Calculated properties

the gas-phase reaction Mg(OtBu)2 → Mg(OH)(OtBu) + Me2C=CH2 was studied in transition-state theory on PBE0-D3(BJ) (remark: not checked against measurements), where its log10 of the first-order rate coefficient at the high-pressure limit, in s⁻¹, at 200 °C equals -14.0, its log10 of the first-order rate coefficient at the high-pressure limit, in s⁻¹, at 300 °C equals -9.0 and its log10 of the first-order rate coefficient at the high-pressure limit, in s⁻¹, at 400 °C equals -5.5.
the gas-phase reaction GaMe2(NHiPr) → GaHMe2 + HN=CMe2 was studied in transition-state theory on r2SCAN-D4//PBE0-D3(BJ) (remark: not checked against measurements; the saddle lies below the separated products), where its log10 of the first-order rate coefficient at the high-pressure limit, in s⁻¹, at 200 °C equals -0.8, its log10 of the first-order rate coefficient at the high-pressure limit, in s⁻¹, at 300 °C equals 1.6 and its log10 of the first-order rate coefficient at the high-pressure limit, in s⁻¹, at 400 °C equals 3.4.
Within transition-state theory on ωB97M(2)//PBE0-D3(BJ), the gas-phase reaction AlCl2(OiPr) → AlCl2(OH) + propene (remark: not checked against measurements) is found to have a log10 of the first-order rate coefficient at the high-pressure limit, in s⁻¹, at 200 °C of -13.6, a log10 of the first-order rate coefficient at the high-pressure limit, in s⁻¹, at 300 °C of -8.7 and a log10 of the first-order rate coefficient at the high-pressure limit, in s⁻¹, at 400 °C of -5.3.
the gas-phase reaction TaF4(OiPr) → TaF4(OH) + propene was studied in transition-state theory on CCSD(T)//PBE0-D3(BJ) (remark: not checked against measurements), where its log10 of the first-order rate coefficient at the high-pressure limit, in s⁻¹, at 200 °C equals -7.6, its log10 of the first-order rate coefficient at the high-pressure limit, in s⁻¹, at 300 °C equals -3.9 and its log10 of the first-order rate coefficient at the high-pressure limit, in s⁻¹, at 400 °C equals -1.4.
the gas-phase reaction SiH3(hmds) → SiH2 + SiMe3(NHSiMe3) (hmds: bis(trimethylsilyl)amido) was studied in transition-state theory on PBE0-D3(BJ) (remark: not checked against measurements; the saddle lies below the separated products), where its log10 of the first-order rate coefficient at the high-pressure limit, in s⁻¹, at 200 °C equals -17.9, its log10 of the first-order rate coefficient at the high-pressure limit, in s⁻¹, at 300 °C equals -12.4 and its log10 of the first-order rate coefficient at the high-pressure limit, in s⁻¹, at 400 °C equals -8.5.
Within transition-state theory on ωB97M-V//PBE0-D3(BJ), the gas-phase reaction B(NHMe)3 → BH(NHMe)2 + HN=CH2 (remark: not checked against measurements) is found to have a log10 of the first-order rate coefficient at the high-pressure limit, in s⁻¹, at 200 °C of -22.7, a log10 of the first-order rate coefficient at the high-pressure limit, in s⁻¹, at 300 °C of -16.5 and a log10 of the first-order rate coefficient at the high-pressure limit, in s⁻¹, at 400 °C of -12.2.
Within transition-state theory on CCSD(T)//PBE0-D3(BJ), the gas-phase reaction Si(nBu)Cl3 → SiHCl3 + C4H8 (C4H8: 1-butene) (remark: not checked against measurements) is found to have a log10 of the first-order rate coefficient at the high-pressure limit, in s⁻¹, at 200 °C of -22.9, a log10 of the first-order rate coefficient at the high-pressure limit, in s⁻¹, at 300 °C of -16.6 and a log10 of the first-order rate coefficient at the high-pressure limit, in s⁻¹, at 400 °C of -12.1.
Within transition-state theory on CCSD(T)//PBE0-D3(BJ), the gas-phase reaction Ti(tBu)Cl3 → TiHCl3 + Me2C=CH2 (remark: not checked against measurements; the saddle lies below the separated products) is found to have a log10 of the first-order rate coefficient at the high-pressure limit, in s⁻¹, at 200 °C of -2.6, a log10 of the first-order rate coefficient at the high-pressure limit, in s⁻¹, at 300 °C of 0.2 and a log10 of the first-order rate coefficient at the high-pressure limit, in s⁻¹, at 400 °C of 2.2.
Within transition-state theory on ωB97M(2)//PBE0-D3(BJ), the gas-phase reaction Y(NMe2)3 → YH(NMe2)2 + MeN=CH2 (remark: not checked against measurements; the saddle lies below the separated products) is found to have a log10 of the first-order rate coefficient at the high-pressure limit, in s⁻¹, at 200 °C of -1.8, a log10 of the first-order rate coefficient at the high-pressure limit, in s⁻¹, at 300 °C of 1.8 and a log10 of the first-order rate coefficient at the high-pressure limit, in s⁻¹, at 400 °C of 4.4.
Within transition-state theory on PBE0-D3(BJ), the gas-phase reaction Ti(iBu)Cl3 → TiHCl3 + Me2C=CH2 (remark: not checked against measurements; the saddle lies below the separated products) is found to have a log10 of the first-order rate coefficient at the high-pressure limit, in s⁻¹, at 200 °C of 0.1, a log10 of the first-order rate coefficient at the high-pressure limit, in s⁻¹, at 300 °C of 2.4 and a log10 of the first-order rate coefficient at the high-pressure limit, in s⁻¹, at 400 °C of 4.0.
Within transition-state theory on PBE0-D3(BJ), the gas-phase reaction AlH2Br → AlH + HBr (remark: not checked against measurements; the saddle lies below the separated products) is found to have a log10 of the first-order rate coefficient at the high-pressure limit, in s⁻¹, at 200 °C of -15.3, a log10 of the first-order rate coefficient at the high-pressure limit, in s⁻¹, at 300 °C of -10.2 and a log10 of the first-order rate coefficient at the high-pressure limit, in s⁻¹, at 400 °C of -6.6.
Within transition-state theory on r2SCAN-D4//PBE0-D3(BJ), the gas-phase reaction TeH(SMe) → Te + MeSH (remark: not checked against measurements; the saddle lies below the separated products; spin-orbit coupling is treated only roughly; the products need a change of spin) is found to have a log10 of the first-order rate coefficient at the high-pressure limit, in s⁻¹, at 200 °C of 0.3, a log10 of the first-order rate coefficient at the high-pressure limit, in s⁻¹, at 300 °C of 2.6 and a log10 of the first-order rate coefficient at the high-pressure limit, in s⁻¹, at 400 °C of 4.1.